Simulation summary

Langmuir–Hinshelwood step NH3* + F* → NH2* + HF* on the (110) surface of Mo precovered with 10.7 F per nm², 1.12 nm² cell
functional: RPBE//rev-vdW-DF2
remark: an adsorbed state may be short-lived; the layer has a lower arrangement that the search missed; the layer rearranges into a higher form than its reference, and a lower one may exist
reverse activation barrier from the separately adsorbed products: 0.42 eV